Computed values

Calculations on the conversion of adsorbed Ru(acac)2(CO)2 into adsorbed Ru(acac)2(CO) plus adsorbed CO on Ru(0001) covered beforehand with 23.9 B per nm² (1.59 nm² cell, acac: acetylacetonate) with rev-vdW-DF2 (remark: the barrier may be too high, as the path starts above the reactants' lowest state; the saddle has no imaginary mode on a rigid slab; the surface itself rearranges; the search may have missed a lower arrangement of the layer) yield a r(Ru···C) of the scissile bond in the transition structure of 2.84 Å, a q_Bader(ads) at the TS of -0.92 e and a zero-point energy correction to the forward activation energy of -0.03 eV.